Q: What does r2SCAN ΔSCF give for the nearest metal to an H on metal at interstitial H (charge -1) in a-InGaZnO (In:Ga:Zn = 1:2:1) (remark: not checked against measurements; a learned potential made the glass; some sites include a lasting rearrangement of the glass; most sites probably have a lower form)?
A: The dispersion (1 s.d.) of indium 3d core-level shifts among the 4 such sites occupied by indium is 0.32 eV.

Task: estimate the r2SCAN-D4/SMD//B3LYP-D4 result for the wet-etch step in which aqueous NH2O⁻ breaks the Si(OH)F-Si bond on a Si(100)-like edge of the H-capped Si10 cage (3 additional explicit water molecules, 1 M etchant, associative mechanism) (remark: this method missed its lab check; the change with temperature is unreliable).
Answer: lg(k/s⁻¹) per bond from Eyring theory at 80 °C and c(etchant) = 1 mol/L 9.5

Q: What does DFT-PBEsol give for the band of the C-O stretch of CO bonded to Ru (the lower in wavenumber of 2 such; one mode per cell) at the reacting site after the step Ru(chd)(CO)3 → Ru(chd)(CO)2* + CO (chd = 1,3-cyclohexadiene) on hydroxylated α-Al2O3(0001) slab bearing 15.3 bridging OH per square nanometer of surface (1.4 nm² surface cell) (remark: not checked against measurements; the product may have lower forms)?
A: The absolute IR intensity A per cell (E-field perpendicular to the surface) is 11 km/mol.

Q: What does DFT (r2SCAN) give for lutetium on the hafnium site next to a lithium interstitial defect in monoclinic hafnium dioxide (q = 0) (remark: such values missed their lab check)?
A: The ΔEB(O 1s) relative to the perfect crystal (initial state, mean of 2 atoms 1.6 Å from the defect centre) is -0.15 eV, the initial-state O 1s core-level shift ΔEB with respect to the perfect crystal for the atom at 2.4 Å from the defect centre is -0.21 eV, the initial-state O 1s core-level shift ΔEB with respect to the perfect crystal for the atom at 2.6 Å from the defect centre is -0.20 eV, the initial-state O 1s core-level shift ΔEB with respect to the perfect crystal for the atom at 2.7 Å from the defect centre is -0.23 eV, the ΔEB(O 1s) relative to the perfect crystal (initial state, mean of 2 atoms 2.8 Å from the defect centre) is 0.10 eV and the initial-state O 1s core-level shift ΔEB with respect to the perfect crystal for the atom at 3.2 Å from the defect centre is 0.00 eV.

Q: What does HSE06 on r2SCAN+rVV10 geometries give for calcium- and zirconium-codoped wurtzite GaN, with 16.7% and 16.7% of cation sites occupied, respectively ((0001) film biaxially strained by -2%, one Ga32Ca8Zr8N48 SQS, P reversal in 48 f.u., lowest path found, path unconstrained)?
A: The calculated band gap Eg (at the transition state) is 2.62 eV.

Task: estimate the HISS result for O interstitial near the interface of SiO2 on both c-plane faces of 4H-SiC (model no. 3) (0.3 Å into the 4H-SiC from interface 1, the Si face, (0001), of 4H-SiC against SiO2, bonded to 2 Si at charge 0, bonded to 2 Si at charge -2) (remark: one site in one model; the defect moves or rebonds away from this site; its depth differs with its charge; the same calculation in HSE06 missed its lab check).
Answer: defect level (0/-2) above EV of 4H-SiC 2.05 eV

Q: What does hybrid DFT (HSE06) give for a vacancy of Te next to interstitial H in ZnTe [F-43m] (in its lowest form at each charge) (remark: not checked against measurements)?
A: The change in defect formation energy at -1.5% volumetric strain under hydrostatic deformation, charge state +1, Fermi level at the VBM is -1 meV, the change in defect formation energy at +1.5% volumetric strain under hydrostatic deformation, charge state +1, Fermi level at the VBM is -8 meV, the change in defect formation energy at -2% biaxial strain in the (001) plane, most favorable orientation, charge state +1, Fermi level at the VBM is -64 meV, the change in defect formation energy at +2% biaxial strain in the (001) plane, most favorable orientation, charge state +1, Fermi level at the VBM is 26 meV, the strain-induced shift in formation energy for the lowest-energy defect orientation, uniaxial stress along [110], -1% strain, q = +1, EF = E_VBM is -21 meV and the strain-induced shift in formation energy for the lowest-energy defect orientation, uniaxial stress along [110], +1% strain, q = +1, EF = E_VBM is 1 meV.

Task: estimate the hybrid DFT (HSE06) result for zirconium on the scandium site next to an oxygen vacancy in cubic scandium(III) oxide [Ia-3, No. 206] (most stable geometry for each charge state) (remark: not checked against measurements).
Answer: relaxation volume for q = +1, EF at the VBM 1.5 Å³, charge-state +1 relaxation volume, Fermi level pinned to the conduction band edge 2.8 Å³, lowest (most negative or least positive) strain derivative of the formation energy among defect orientations, (001) biaxial tension, charge state +1, Fermi level at the valence band maximum -33 meV/%, biaxial strain coefficient of the defect formation energy ((001) plane, tensile positive), highest value over all orientations, charge state +1, Fermi energy at the valence-band edge -8 meV/%, lowest slope of formation energy vs. tensile strain among defect orientations, uniaxial stress along [110], charge +1, Fermi level at the valence band maximum -14 meV/% and maximum strain derivative of the defect formation energy over orientations, uniaxial tension along [110], charge state +1, Fermi level at the VBM 4 meV/%

Task: estimate the r2SCAN+rVV10 result for initially bare Al(100), after adsorbing 9.4 N per nm² (1.27 nm² cell) (remark: a rebuilt layer, which a real surface needn't reach; from a provisional projection).
Answer: ICOHP(N-Al), mean for added N bonded to 3 Al -6.67 eV and ICOBI-derived mean bond order of N–Al bonds formed by added N having 3 Al in the first coordination shell 0.82

Task: estimate the HSE06 ΔSCF on r2SCAN+rVV10 geometries result for an F atom (bonded to Zn of the surface) of reacted NF3 (split into FN (on O) and 2 × F (on Zn)) on pristine wurtzite ZnO(10-10) (surface concentration Γ = 0.75 nm⁻²) (remark: not checked against measurements; other products may be lower; less sure, as electrons probably drifted into a level that the hole pulls down).
Answer: F 1s core-level shift (CLS) from the line of F bound to N in gas-phase NF3 -6.86 eV

Q: What does B2GP-PLYP-D3(BJ)//ωB97X-D3(BJ) give for the gas-phase dissociative electron attachment e⁻ + AlMe2(hmds) → AlMe(hmds)⁻ + CH3 (hmds: bis(trimethylsilyl)amido) (remark: not checked against measurements)?
A: The thermodynamic threshold energy at 0 K is 2.44 eV.

Task: estimate the DD-PBE0 on r2SCAN geometries result for an additional Be atom in porous low-k organosilicate (SiCOH) containing two CH3 groups for every three Si (Fermi energy at midgap) (remark: not checked against measurements; the glass is a bond-switching model; no lower charge was tried).
Answer: minimum-energy charge state q 2 e